Relaxed structures from a DFT study of N(CH3)2 adsorbed on Al-terminated Al3Ti(110) precovered with 11.4 C per nm²

They can include metastable forms and reference structures, such as a clean host or a free molecule. Learned potentials proposed many of the starting structures, and made any amorphous part.

A slab (Al66C18H6NTi18), relaxed in rev-vdW-DF2 with the first 48 atoms held:
109
Lattice="10.842 0 0 -2.7105 12.9145 0 0 0 25" pbc="T T F"
Al 1.355 2.152 6
Al 4.066 2.152 6
Al 6.776 2.152 6
Al 9.487 2.152 6
Al -1.355 6.457 6
Al 1.355 6.457 6
Al 4.066 6.457 6
Al 6.776 6.457 6
Al -1.355 10.762 6
Al 1.355 10.762 6
Al 4.066 10.762 6
Al 6.776 10.762 6
Al 0 0 7.355
Ti 2.711 0 7.355
Al 5.421 0 7.355
Ti 8.132 0 7.355
Ti 0 4.305 7.355
Al 2.71 4.305 7.355
Ti 5.421 4.305 7.355
Al 8.132 4.305 7.355
Al 0 8.61 7.355
Ti 2.711 8.61 7.355
Al 5.421 8.61 7.355
Ti 8.131 8.61 7.355
Al 1.355 2.152 8.71
Al 4.066 2.152 8.71
Al 6.776 2.152 8.71
Al 9.487 2.152 8.71
Al -1.355 6.457 8.71
Al 1.355 6.457 8.71
Al 4.066 6.457 8.71
Al 6.776 6.457 8.71
Al -1.355 10.762 8.71
Al 1.355 10.762 8.71
Al 4.066 10.762 8.71
Al 6.776 10.762 8.71
Ti 0 0 10.066
Al 2.711 0 10.066
Ti 5.421 0 10.066
Al 8.132 0 10.066
Al 0 4.305 10.066
Ti 2.71 4.305 10.066
Al 5.421 4.305 10.066
Ti 8.132 4.305 10.066
Ti 0 8.61 10.066
Al 2.711 8.61 10.066
Ti 5.421 8.61 10.066
Al 8.131 8.61 10.066
Al 6.689 2.223 11.294
Al 6.803 10.729 11.348
Al -1.28 10.754 11.317
Al 3.889 2.17 11.381
Al 3.952 6.458 11.368
Al 1.456 10.861 11.421
Al 4.092 10.898 11.437
Al 9.358 1.913 11.464
Al 1.18 2.188 11.476
Al 9.442 6.422 11.497
Al 6.749 6.432 11.572
C 6.75 8.583 11.592
Al 1.241 6.639 11.742
Al 5.485 0.399 12.71
Al 2.411 4.276 12.717
Ti 2.938 8.654 12.739
Al 7.927 12.583 12.732
Al 7.815 4.114 12.813
Ti 8.435 8.79 12.814
Ti 0.026 12.819 12.811
C 9.044 0.75 13.191
C 3.931 1.604 13.332
C 6.383 5.37 13.314
Ti 4.96 3.882 13.403
Ti -0.3 4.367 13.361
Al 5.756 9.132 13.366
C 4.138 10.215 13.41
C 1.098 2.958 13.476
Al 0.27 9.478 13.454
C 1.115 11.252 13.506
C 1.331 7.789 13.59
C 7.204 10.696 13.74
Ti 5.472 11.909 13.822
Al 4.896 6.552 14.047
Al 7.609 1.781 14.123
C 1.132 0.173 14.234
Al 10.438 1.799 14.186
C 3.536 5.063 14.224
C 8.982 3.344 14.366
Al -0.552 7.253 14.411
Al 2.844 11.283 14.412
Al 2.322 1.805 14.526
Al 7.525 6.446 14.537
Al -1.693 11.107 14.475
C 6.383 0.168 14.611
Al 1.886 6.126 14.576
C -1.341 9.111 14.72
C 6.27 7.908 14.832
Al 5.046 1.655 15.04
C 0.109 5.515 15.069
Al 7.54 9.279 15.32
Al 9.234 4.851 15.667
N 3.397 1.657 16.194
H 0.533 12.448 16.255
H 3.468 3.742 16.592
C 3.173 0.394 16.937
C 3.293 2.802 17.134
H 2.173 0.381 17.403
H 2.287 2.833 17.589
H 3.929 0.278 17.733
H 4.036 2.71 17.944

A slab (Al66C18H6NTi18), relaxed in rev-vdW-DF2 with the first 48 atoms held:
109
Lattice="10.842 0 0 -2.7105 12.9145 0 0 0 25" pbc="T T F"
Al 1.355 2.152 6
Al 4.066 2.152 6
Al 6.776 2.152 6
Al 9.487 2.152 6
Al -1.355 6.457 6
Al 1.355 6.457 6
Al 4.066 6.457 6
Al 6.776 6.457 6
Al -1.355 10.762 6
Al 1.355 10.762 6
Al 4.066 10.762 6
Al 6.776 10.762 6
Al 0 0 7.355
Ti 2.711 0 7.355
Al 5.421 0 7.355
Ti 8.132 0 7.355
Ti 0 4.305 7.355
Al 2.71 4.305 7.355
Ti 5.421 4.305 7.355
Al 8.132 4.305 7.355
Al 0 8.61 7.355
Ti 2.711 8.61 7.355
Al 5.421 8.61 7.355
Ti 8.131 8.61 7.355
Al 1.355 2.152 8.71
Al 4.066 2.152 8.71
Al 6.776 2.152 8.71
Al 9.487 2.152 8.71
Al -1.355 6.457 8.71
Al 1.355 6.457 8.71
Al 4.066 6.457 8.71
Al 6.776 6.457 8.71
Al -1.355 10.762 8.71
Al 1.355 10.762 8.71
Al 4.066 10.762 8.71
Al 6.776 10.762 8.71
Ti 0 0 10.066
Al 2.711 0 10.066
Ti 5.421 0 10.066
Al 8.132 0 10.066
Al 0 4.305 10.066
Ti 2.71 4.305 10.066
Al 5.421 4.305 10.066
Ti 8.132 4.305 10.066
Ti 0 8.61 10.066
Al 2.711 8.61 10.066
Ti 5.421 8.61 10.066
Al 8.131 8.61 10.066
Al 6.674 2.059 11.277
Al 4.084 2.3 11.278
Al 4.011 10.733 11.344
Al 6.686 10.793 11.339
Al -1.44 10.714 11.36
Al 1.263 10.793 11.419
Al 1.462 2.057 11.497
Al 9.407 2.116 11.499
Al 1.336 6.424 11.462
Al 6.691 6.514 11.463
Al 9.415 6.5 11.508
Al 4.028 6.644 11.537
C 9.45 4.256 11.591
Al 4.822 0.161 12.605
Ti 5.718 4.154 12.711
C 3.202 1.381 12.837
Ti 4.953 12.751 12.753
Ti 0.198 4.035 12.931
Al 2.835 4.436 12.867
Al -0.07 8.448 12.897
Ti 8.153 8.872 12.859
Al 7.659 12.865 12.865
Al 5.282 8.726 13.001
Ti -0.494 12.501 13.096
Ti 2.654 9.244 13.185
C 8.947 1.294 13.379
Al 8.342 4.471 13.407
C 1.288 5.646 13.406
C 6.737 5.719 13.417
C -1.432 10.437 13.408
C 9.316 7.166 13.497
C 3.871 7.428 13.528
C 4.358 10.646 13.531
C 1.353 11.417 13.474
Al 7.26 2.151 13.964
C 4.326 4.135 14.146
Al 1.904 2.075 14.201
C 5.953 0.739 14.28
Al 4.494 2.171 14.327
C 6.786 8.809 14.289
Al 4.946 6 14.389
Al 2.191 6.998 14.448
Al 6.231 10.68 14.446
C 0.773 0.465 14.499
C 1.192 8.653 14.478
C 9.883 4.057 14.641
Al -0.371 5.965 14.592
Al 7.588 7.05 14.565
Al 3.022 11.716 14.556
Al 10.167 2.077 14.662
Al 0.239 10.31 14.678
Al -2.242 11.491 15.056
N -0.815 10.817 16.269
H -1.673 8.87 16.352
H 0.072 12.715 16.618
C -1.212 9.605 17.03
C -0.213 11.814 17.181
H -0.335 9.135 17.506
H 0.684 11.401 17.674
H -1.946 9.864 17.812
H -0.93 12.108 17.966

A slab (Al66C18H6NTi18), relaxed in rev-vdW-DF2 with the first 48 atoms held:
109
Lattice="10.842 0 0 -2.7105 12.9145 0 0 0 25" pbc="T T F"
Al 1.355 2.152 6
Al 4.066 2.152 6
Al 6.776 2.152 6
Al 9.487 2.152 6
Al -1.355 6.457 6
Al 1.355 6.457 6
Al 4.066 6.457 6
Al 6.776 6.457 6
Al -1.355 10.762 6
Al 1.355 10.762 6
Al 4.066 10.762 6
Al 6.776 10.762 6
Al 0 0 7.355
Ti 2.711 0 7.355
Al 5.421 0 7.355
Ti 8.132 0 7.355
Ti 0 4.305 7.355
Al 2.71 4.305 7.355
Ti 5.421 4.305 7.355
Al 8.132 4.305 7.355
Al 0 8.61 7.355
Ti 2.711 8.61 7.355
Al 5.421 8.61 7.355
Ti 8.131 8.61 7.355
Al 1.355 2.152 8.71
Al 4.066 2.152 8.71
Al 6.776 2.152 8.71
Al 9.487 2.152 8.71
Al -1.355 6.457 8.71
Al 1.355 6.457 8.71
Al 4.066 6.457 8.71
Al 6.776 6.457 8.71
Al -1.355 10.762 8.71
Al 1.355 10.762 8.71
Al 4.066 10.762 8.71
Al 6.776 10.762 8.71
Ti 0 0 10.066
Al 2.711 0 10.066
Ti 5.421 0 10.066
Al 8.132 0 10.066
Al 0 4.305 10.066
Ti 2.71 4.305 10.066
Al 5.421 4.305 10.066
Ti 8.132 4.305 10.066
Ti 0 8.61 10.066
Al 2.711 8.61 10.066
Ti 5.421 8.61 10.066
Al 8.131 8.61 10.066
Al 6.676 2.07 11.28
Al 4.075 2.274 11.29
Al -1.436 10.774 11.345
Al 6.701 10.807 11.321
Al 6.687 6.515 11.416
Al 4.018 10.725 11.358
Al 1.258 10.771 11.406
Al 1.456 2.035 11.482
Al 9.422 2.113 11.505
Al 1.336 6.426 11.46
Al 9.416 6.515 11.521
C 9.46 4.276 11.58
Al 4.022 6.69 11.595
Al 4.801 0.108 12.59
Ti 5.706 4.178 12.714
Ti 4.967 12.751 12.773
C 3.196 1.334 12.857
Ti 0.214 4.039 12.912
Al 2.854 4.466 12.891
Al -0.072 8.433 12.931
Ti 8.176 8.882 12.863
Al 5.25 8.732 13.02
Al 7.679 12.842 12.955
Ti 2.624 9.301 13.243
C 6.726 5.729 13.322
Ti -0.469 12.419 13.3
C 8.953 1.315 13.366
Al 8.357 4.519 13.36
C 1.291 5.655 13.409
C -1.444 10.467 13.378
C 4.367 10.651 13.547
C 1.379 11.329 13.477
C 9.284 7.143 13.555
C 3.903 7.4 13.62
Al 7.267 2.165 13.959
Al 1.876 2.099 14.142
C 5.971 0.721 14.242
C 4.335 4.11 14.193
C 6.797 8.872 14.213
Al 4.524 2.148 14.259
Al 6.293 10.736 14.357
Al 5.011 5.973 14.507
Al 2.194 7.005 14.457
C 1.162 8.641 14.524
C 0.74 0.546 14.584
C 9.867 4.077 14.627
Al -0.35 5.961 14.59
Al 7.473 7.069 14.564
Al 3.032 11.715 14.58
Al 10.146 2.103 14.681
Al 0.194 10.295 14.782
Al -2.206 11.549 15.246
H 7.107 4.48 16.032
N 6.26 6.436 16.015
H 5.402 8.322 16.445
C 6.698 5.218 16.738
C 5.739 7.426 16.983
H 5.852 4.756 17.276
H 7.488 5.464 17.468
H 4.894 6.999 17.552
H 6.522 7.721 17.702
